Relaxed structures from a DFT study of N on P's site at the In core of the 90° Shockley partial in InP (F-43m)

They can include metastable forms and reference structures, such as a clean host or a free molecule. Learned potentials proposed many of the starting structures, and made any amorphous part.

The defect in the dipole's cell (In288NP287, charge +2), relaxed in r2SCAN:
576
Lattice="20.4103 -20.5032 0.021 22.9027 20.5032 -0.0398 0 0 16.707" pbc="T T T"
P 11.42 -10.671 0.016
In 28.279 -9.822 0.002
P 21.14 -7.266 0.008
P 28.305 -7.27 0.008
In 16.335 -6.401 0.004
In 23.55 -6.405 0.007
In 30.703 -6.429 0.027
P 30.782 -3.864 0.012
P 37.694 -3.926 -0.002
P 16.476 -3.843 0.007
P 23.693 -3.843 0.004
In 18.926 -2.99 0.011
In 26.099 -2.96 -0.003
P 19.32 -0.45 0.027
In 21.738 0.435 -0.003
P 36.887 2.937 -0.009
P 22.057 2.983 0.001
In 17.362 3.901 -0.005
In 24.479 3.861 -0.006
P 17.434 6.442 0.01
P 24.594 6.416 -0.002
P 31.885 6.359 0.036
In 34.31 7.246 -0.011
In 19.829 7.28 -0.001
In 27.016 7.26 0
P 12.651 9.809 -0.008
P 19.838 9.83 0.005
P 27.052 9.823 -0.009
In 15.047 10.639 0.037
In 22.234 10.688 -0.01
In 29.471 10.676 0
P 22.179 13.246 -0.019
P 29.44 13.243 -0.026
In 17.394 14.03 -0.003
In 24.582 14.094 -0.03
In 31.868 3.778 0.113
P 15.008 13.184 0.092
In 14.557 0.592 0.205
In 33.186 -3.085 0.29
P 33.935 -0.613 0.901
In 12.017 0.654 1.37
P 36.008 -0.626 1.74
P 12.723 -3.68 1.947
In 6.773 3.897 1.941
In 12.662 -6.28 2.037
P 7.138 -0.457 2.045
P 30.046 -0.498 2.008
In 4.676 0.43 2.041
In 25.374 0.444 1.999
In 40.857 0.449 2.032
P 4.417 2.979 2.046
P 11.439 3.075 1.977
In 13.805 3.979 2.042
In 9.08 7.287 2.041
In 23.228 17.511 2.038
P 22.859 20.061 2.032
P 17.656 -17.504 2.077
In 20.071 -16.649 2.071
P 19.93 -14.098 2.083
P 27.102 -14.073 2.063
In 15.036 -13.268 2.095
In 22.334 -13.247 2.077
P 15.04 -10.687 2.092
P 22.297 -10.693 2.084
P 29.456 -10.681 2.089
In 31.862 -9.887 2.094
In 10.214 -9.77 2.105
In 17.469 -9.829 2.096
In 24.7 -9.845 2.078
P 31.846 -7.353 2.099
P 17.519 -7.26 2.105
P 24.729 -7.287 2.086
P 10.228 -7.177 2.082
In 19.948 -6.411 2.099
In 27.122 -6.424 2.09
P 27.226 -3.866 2.081
P 5.205 -3.841 2.085
P 20.096 -3.849 2.107
In 36.516 -3.139 2.102
In 7.635 -3.007 2.098
In 22.524 -2.977 2.091
In 29.622 -3.039 2.096
In 15.264 -2.945 2.071
P 22.929 -0.434 2.071
In 18.223 0.431 2.143
P 18.476 2.982 2.092
P 25.698 2.99 2.07
In 35.553 3.72 2.079
In 20.881 3.849 2.091
In 28.157 3.822 2.075
P 35.513 6.318 2.066
P 20.994 6.405 2.091
P 28.239 6.39 2.082
P 13.844 6.501 2.084
In 30.675 7.234 2.129
In 16.255 7.28 2.099
In 23.398 7.273 2.087
P 16.248 9.82 2.12
P 23.43 9.832 2.082
P 30.705 9.819 2.09
In 18.641 10.668 2.096
In 25.841 10.684 2.078
P 18.588 13.219 2.095
P 25.802 13.247 2.065
In 20.974 14.087 2.074
In 28.215 14.098 2.064
P 20.843 16.644 2.053
In 34.227 -6.532 2.227
P 15.822 -0.442 2.171
P 33.039 2.884 2.251
P 34.167 -3.995 2.414
In 32.35 0.417 2.65
P 12.029 -0.338 3.899
P 39.574 -0.434 4.049
In 28.823 0.427 4.041
In 37.09 0.43 3.988
P 13.858 -7.18 4.147
In 11.587 -2.882 4.106
P 26.436 -0.442 4.135
In 1.147 0.434 4.142
In 7.841 0.676 4.134
P 14.885 2.993 4.136
P 36.872 2.975 4.145
P 7.921 3.155 4.139
In 39.317 3.839 4.124
In 10.348 3.922 4.088
P 10.267 6.457 4.136
P 29.497 13.299 4.149
P 24.443 16.648 4.133
In 19.643 17.528 4.13
P 21.259 -17.52 4.17
In 23.65 -16.653 4.168
P 16.29 -14.105 4.175
P 23.52 -14.108 4.174
In 18.713 -13.253 4.174
In 25.909 -13.255 4.168
P 11.419 -10.677 4.189
P 18.688 -10.693 4.176
P 25.866 -10.709 4.176
In 28.256 -9.866 4.177
In 13.833 -9.77 4.167
In 21.103 -9.841 4.176
P 21.146 -7.282 4.179
P 28.251 -7.329 4.181
In 30.662 -6.587 4.193
In 16.313 -6.371 4.187
In 23.555 -6.425 4.177
In 9.021 -6.289 4.179
P 30.64 -4.066 4.17
P 23.689 -3.865 4.173
P 37.708 -3.9 4.203
P 16.424 -3.804 4.199
P 9.045 -3.674 4.166
In 3.943 -3.005 4.17
In 18.896 -2.972 4.187
In 26.09 -2.99 4.167
P 3.568 -0.452 4.153
In 14.575 0.435 4.198
In 21.768 0.433 4.186
P 29.354 2.946 4.185
P 22.064 2.984 4.176
In 17.299 3.836 4.176
In 24.489 3.852 4.161
P 17.399 6.393 4.189
P 24.606 6.415 4.168
P 31.879 6.352 4.241
In 19.801 7.25 4.179
In 34.31 7.235 4.159
In 12.659 7.304 4.173
In 27.028 7.272 4.167
P 12.641 9.836 4.181
P 19.827 9.806 4.181
P 27.073 9.842 4.163
In 15.054 10.622 4.216
In 22.223 10.675 4.172
In 29.494 10.714 4.171
P 22.176 13.234 4.162
In 17.397 14.048 4.19
In 24.576 14.089 4.152
P 19.326 -0.436 4.252
In 31.85 3.771 4.332
P 15.028 13.159 4.269
In 32.925 -3.12 4.493
P 32.247 -0.632 5.13
P 30.169 -0.631 5.952
P 36.122 -0.5 6.13
In 40.827 0.437 6.138
In 11.369 0.643 6.103
In 29.582 -3.126 6.244
In 7.648 -2.992 6.24
In 4.695 0.436 6.249
P 4.424 2.983 6.246
P 11.445 3.133 6.243
In 28.122 3.852 6.246
P 35.562 6.406 6.248
In 9.085 7.287 6.233
P 25.808 13.247 6.239
In 20.977 14.096 6.247
In 28.221 14.1 6.234
P 20.843 16.656 6.221
In 23.23 17.522 6.22
P 22.864 20.073 6.179
P 17.637 -17.512 6.259
In 20.061 -16.661 6.27
P 19.921 -14.107 6.268
P 27.105 -14.062 6.274
In 22.327 -13.257 6.271
In 15.078 -13.223 6.261
P 15.056 -10.654 6.25
P 22.289 -10.701 6.271
P 29.459 -10.677 6.265
In 24.692 -9.855 6.274
In 31.86 -9.865 6.297
In 10.215 -9.776 6.279
In 17.484 -9.819 6.26
P 17.532 -7.258 6.258
P 24.715 -7.299 6.273
P 31.847 -7.329 6.305
P 10.225 -7.182 6.277
In 27.109 -6.45 6.271
In 19.958 -6.411 6.264
In 12.668 -6.315 6.258
P 20.104 -3.854 6.261
P 27.189 -3.898 6.267
P 5.218 -3.836 6.253
P 12.732 -3.718 6.258
In 22.53 -2.986 6.26
In 36.508 -3.046 6.274
In 15.242 -2.913 6.305
P 7.157 -0.435 6.261
P 22.935 -0.444 6.268
In 18.067 0.438 6.311
In 25.345 0.457 6.25
P 18.451 2.98 6.275
P 25.679 3.001 6.257
In 20.87 3.839 6.261
In 35.647 3.845 6.272
In 6.775 3.911 6.328
In 13.877 3.925 6.262
P 20.991 6.4 6.266
P 28.229 6.412 6.263
P 13.839 6.459 6.256
In 16.246 7.269 6.282
In 23.398 7.266 6.256
In 30.661 7.26 6.305
P 16.246 9.811 6.304
P 23.433 9.828 6.258
P 30.699 9.836 6.267
In 18.642 10.657 6.27
In 25.845 10.681 6.251
P 18.598 13.206 6.268
In 34.239 -6.523 6.372
P 15.572 -0.359 6.407
P 33.225 2.943 6.429
P 34.192 -3.981 6.488
In 33.843 0.466 6.82
P 10.543 -0.503 8.171
In 29.121 0.436 8.194
In 37.361 0.405 8.161
In 13.845 -9.804 8.348
P 13.893 -7.229 8.325
In 16.335 -6.399 8.349
P 16.479 -3.839 8.346
In 11.298 -2.994 8.284
In 26.099 -2.96 8.347
P 39.75 -0.454 8.265
P 19.322 -0.448 8.344
P 26.631 -0.432 8.265
In 1.148 0.433 8.32
In 21.741 0.437 8.331
P 36.889 2.938 8.34
P 22.058 2.985 8.348
P 29.388 2.977 8.312
In 24.479 3.863 8.343
In 39.304 3.853 8.314
P 24.595 6.418 8.35
P 10.261 6.482 8.329
In 34.309 7.246 8.341
P 27.052 9.827 8.346
In 22.239 10.696 8.347
P 29.44 13.248 8.334
P 22.189 13.255 8.337
In 24.593 14.105 8.33
P 24.47 16.666 8.307
In 19.642 17.494 8.316
P 21.289 -17.515 8.359
In 23.697 -16.658 8.394
P 16.288 -14.091 8.354
P 23.535 -14.108 8.36
In 25.927 -13.252 8.386
In 18.708 -13.239 8.354
P 11.419 -10.671 8.371
P 18.679 -10.678 8.355
P 25.892 -10.695 8.366
In 21.094 -9.827 8.355
In 28.279 -9.817 8.35
P 21.14 -7.267 8.358
P 28.304 -7.266 8.359
In 8.947 -6.377 8.373
In 23.55 -6.406 8.355
In 30.703 -6.429 8.383
P 30.781 -3.864 8.367
P 37.696 -3.925 8.351
P 8.853 -3.806 8.381
P 23.693 -3.844 8.354
In 3.978 -2.985 8.356
In 18.93 -2.988 8.354
P 3.6 -0.435 8.362
In 8.196 0.506 8.402
P 7.943 3.04 8.431
P 14.972 3.124 8.389
In 17.361 3.911 8.377
In 10.294 3.955 8.364
P 31.884 6.359 8.389
P 17.436 6.45 8.372
In 12.665 7.279 8.352
In 19.832 7.286 8.359
In 27.016 7.263 8.353
P 12.653 9.812 8.351
P 19.842 9.836 8.362
In 15.049 10.64 8.395
In 29.471 10.679 8.358
P 15.009 13.185 8.447
In 17.396 14.031 8.352
In 31.867 3.779 8.464
In 33.184 -3.085 8.644
In 14.525 0.611 8.58
P 33.933 -0.613 9.254
In 12.048 0.616 9.902
P 36.007 -0.626 10.09
P 12.766 -3.734 10.309
In 25.374 0.445 10.348
P 17.641 -17.506 10.43
In 20.051 -16.648 10.43
P 19.923 -14.095 10.438
In 15.034 -13.268 10.445
In 22.327 -13.242 10.443
P 15.039 -10.687 10.442
P 22.291 -10.687 10.44
P 29.449 -10.658 10.44
In 17.467 -9.826 10.445
In 24.69 -9.826 10.439
P 24.723 -7.273 10.442
In 19.947 -6.407 10.447
In 27.12 -6.419 10.441
In 12.679 -6.319 10.392
P 27.224 -3.862 10.434
In 22.523 -2.974 10.438
In 15.291 -2.934 10.421
P 30.044 -0.496 10.362
P 22.927 -0.43 10.413
In 40.86 0.448 10.37
P 11.357 3.037 10.449
P 25.701 2.991 10.419
In 35.55 3.719 10.428
In 28.159 3.822 10.427
In 20.897 3.855 10.445
P 35.512 6.317 10.417
P 21.005 6.411 10.445
P 28.241 6.391 10.435
In 9.053 7.317 10.409
In 23.407 7.282 10.441
P 23.441 9.843 10.437
P 30.706 9.819 10.445
In 25.852 10.702 10.433
P 18.586 13.216 10.449
P 25.823 13.269 10.421
In 20.973 14.086 10.428
In 28.238 14.138 10.426
P 20.842 16.643 10.405
In 23.228 17.51 10.392
P 22.863 20.059 10.356
P 27.117 -14.131 10.469
In 31.862 -9.887 10.454
In 10.216 -9.773 10.464
P 31.846 -7.353 10.454
P 17.518 -7.257 10.452
P 10.234 -7.182 10.452
P 5.248 -3.793 10.455
P 20.095 -3.845 10.454
In 36.515 -3.139 10.454
In 29.62 -3.037 10.45
In 7.661 -2.861 10.513
P 15.876 -0.436 10.49
In 4.775 0.441 10.468
In 18.26 0.429 10.472
P 4.491 2.989 10.473
P 18.499 2.984 10.451
In 13.737 3.953 10.46
P 13.831 6.478 10.455
In 30.675 7.235 10.482
In 16.242 7.268 10.463
P 16.242 9.81 10.478
In 18.636 10.664 10.453
In 34.227 -6.532 10.582
P 7.25 -0.292 10.602
P 33.036 2.884 10.602
In 6.902 3.814 10.687
P 34.166 -3.995 10.767
In 32.349 0.417 11.003
P 12.299 -0.425 12.251
In 37.088 0.429 12.336
P 39.571 -0.438 12.388
In 28.82 0.427 12.395
P 21.23 -17.522 12.523
In 23.619 -16.66 12.528
P 16.282 -14.102 12.528
P 23.518 -14.107 12.527
In 18.703 -13.247 12.525
In 25.91 -13.237 12.524
P 11.423 -10.684 12.543
P 18.681 -10.686 12.529
P 25.857 -10.694 12.53
In 28.247 -9.853 12.53
In 13.838 -9.778 12.525
In 21.095 -9.831 12.529
P 21.14 -7.273 12.532
P 28.248 -7.318 12.534
P 13.866 -7.192 12.511
In 30.661 -6.584 12.546
In 16.317 -6.372 12.539
In 23.548 -6.41 12.531
In 9.028 -6.249 12.539
P 30.64 -4.063 12.523
P 23.684 -3.852 12.527
P 9.074 -3.634 12.54
In 3.93 -2.996 12.524
In 18.903 -2.971 12.541
In 26.088 -2.987 12.521
In 11.637 -2.897 12.455
P 3.519 -0.46 12.485
P 26.431 -0.439 12.49
In 1.12 0.431 12.479
In 21.781 0.434 12.537
P 29.353 2.947 12.539
P 14.914 2.975 12.497
P 22.08 2.985 12.527
P 36.86 2.972 12.496
N 7.925 3.165 12.51
In 17.308 3.837 12.529
In 39.301 3.841 12.474
In 10.019 3.893 12.496
In 24.501 3.856 12.513
P 10.211 6.44 12.48
P 17.407 6.392 12.544
P 24.614 6.419 12.521
In 34.311 7.23 12.513
In 12.618 7.261 12.536
In 19.806 7.251 12.532
In 27.034 7.279 12.52
P 12.625 9.804 12.536
P 19.828 9.806 12.534
P 27.08 9.85 12.516
In 22.224 10.675 12.525
In 29.501 10.727 12.524
P 22.175 13.233 12.515
P 29.511 13.314 12.505
In 17.389 14.04 12.542
In 24.576 14.087 12.506
P 24.436 16.642 12.485
In 19.637 17.524 12.48
P 37.703 -3.906 12.555
P 16.433 -3.805 12.552
P 19.345 -0.436 12.596
In 14.7 0.409 12.579
P 31.88 6.35 12.594
In 15.036 10.606 12.571
P 15.021 13.147 12.622
In 8.333 0.934 12.666
In 31.85 3.77 12.685
In 32.925 -3.119 12.846
P 32.248 -0.631 13.483
In 10.813 0.674 13.976
P 30.168 -0.629 14.306
In 6.889 3.815 14.336
P 36.127 -0.499 14.484
P 6.999 -0.363 14.518
In 40.807 0.433 14.484
P 4.473 2.986 14.542
P 11.389 3.108 14.505
P 22.835 20.065 14.517
P 17.61 -17.517 14.609
In 20.026 -16.658 14.611
P 19.91 -14.103 14.617
P 27.114 -14.131 14.578
In 15.077 -13.223 14.62
In 22.317 -13.249 14.61
P 15.056 -10.654 14.613
P 22.282 -10.693 14.621
P 29.45 -10.663 14.617
In 31.856 -9.866 14.646
In 10.217 -9.777 14.628
In 17.483 -9.816 14.617
In 24.681 -9.836 14.621
P 17.53 -7.255 14.616
P 24.71 -7.283 14.624
P 10.233 -7.186 14.62
In 19.956 -6.407 14.622
In 27.108 -6.448 14.628
In 12.672 -6.312 14.619
P 27.188 -3.895 14.622
P 5.217 -3.83 14.596
P 20.101 -3.849 14.621
P 12.743 -3.723 14.628
In 29.582 -3.124 14.597
In 22.528 -2.981 14.62
In 36.508 -3.047 14.627
In 7.613 -2.87 14.564
P 22.929 -0.439 14.631
In 4.612 0.427 14.591
In 25.342 0.458 14.609
P 18.477 2.976 14.618
P 25.681 3.002 14.614
In 20.887 3.84 14.611
In 35.645 3.843 14.628
In 13.795 3.892 14.572
In 28.124 3.852 14.601
P 13.835 6.435 14.602
P 20.998 6.4 14.618
P 28.23 6.413 14.616
P 35.562 6.404 14.603
In 9.057 7.306 14.569
In 16.234 7.26 14.629
In 23.404 7.267 14.608
P 23.435 9.828 14.61
P 30.701 9.836 14.618
In 18.636 10.651 14.621
In 25.847 10.683 14.604
P 18.592 13.201 14.62
P 25.81 13.247 14.591
In 20.97 14.091 14.598
In 28.223 14.111 14.585
P 20.83 16.65 14.573
In 23.216 17.515 14.568
P 31.846 -7.33 14.656
In 34.238 -6.523 14.724
In 15.249 -2.926 14.662
In 18.117 0.432 14.674
In 30.663 7.26 14.658
P 16.24 9.803 14.656
P 34.192 -3.981 14.84
P 15.652 -0.388 14.787
P 33.223 2.942 14.784
In 33.846 0.465 15.173
P 10.536 -0.43 16.322
In 29.12 0.436 16.549
In 37.363 0.404 16.52
In 11.265 -2.899 16.598
P 39.752 -0.452 16.627
P 26.631 -0.432 16.621
In 8.164 0.446 16.608
P 7.941 3.001 16.559
In 10.284 3.947 16.614
P 21.272 -17.514 16.681
In 23.679 -16.655 16.654
P 16.288 -14.092 16.711
P 23.53 -14.105 16.693
In 25.924 -13.253 16.663
In 18.708 -13.238 16.709
P 18.68 -10.678 16.711
P 25.89 -10.696 16.694
In 13.843 -9.797 16.709
In 21.094 -9.826 16.71
P 13.889 -7.22 16.693
In 8.946 -6.371 16.699
P 8.846 -3.804 16.669
In 3.955 -3.002 16.685
P 3.498 -0.462 16.691
In 1.08 0.431 16.671
P 29.389 2.977 16.668
P 14.976 3.105 16.682
In 39.301 3.853 16.674
P 10.254 6.479 16.653
In 12.658 7.275 16.684
P 24.449 16.652 16.656
In 19.64 17.494 16.671
